Calculated properties

crystal; space group; system; method; remark; result
substitutional Ti atom in the topmost atomic layer of the stepped Ir(211) surface; -; -; rev-vdW-DF2; this method missed its lab check on pure metals; "reaction energy ΔE for host + Ti(s) → Ti-substituted host + Ir(s) -2.52 eV; segregation energy ΔE_seg referenced to a like site 4.6 Å beneath the surface (negative values favour this site) -0.01 eV"
Al_Co defect 0.1 Å beneath the Co/Si-terminated (100) surface of CoSi; -; -; rev-vdW-DF2; "this method missed its lab check on pure metals; the clean slab may be magnetic"; E_f(Al_Co) vs. solid Al and FM bulk Co 0.32 eV
gaseous SiCl3(NH2); -; name: aminotrichlorosilane; PBE0-D3(BJ)//ωB97X-D3(BJ); not checked against measurements; "vertical ionisation energy (VIE) 10.41 eV; adiabatic ionization energy 9.86 eV; electron affinity (adiabatic) 0.44 eV; vertical detachment energy (VDE) of the anion 2.66 eV"
diamond cubic Si; Fd-3m; interstitial Ir, net spin 0 μB at charge +1 and 1 μB at charge 0; HISS; the spin is unsure; "configuration-coordinate difference ΔQ between the q = +1 and q = 0 equilibrium geometries 2.17 amu^½ Å; maximum ionic displacement between the +1 and 0 charge states 0.12 Å"